DFT results

Fe₂Si (P-3m1); r²SCAN; cell volume per atom 10.5 A^3/atom
TiSnO4 (P2/c); HSE; cell volume per atom 10.9 A^3/atom
AgZnGaS3 (C2221); HSE; cell volume per atom 21.1 A^3/atom
Hf₃Ge₂ (P4/mbm); r2SCAN+rVV10; cell volume per atom 18.6 A^3/atom
YAg₈Al₇Te₁₆ (I-4); HSEsol; cell volume per atom 30.5 A^3/atom
SrMg8Hg3Zn4S16 (I-4m2); r2SCANh; cell volume per atom 23.0 A^3/atom
MnOs (Pmma); r²SCAN; cell volume per atom 13.4 A^3/atom
Y₂Ni₄GeP₃ (P4mm); r²SCAN; cell volume per atom 14.4 A^3/atom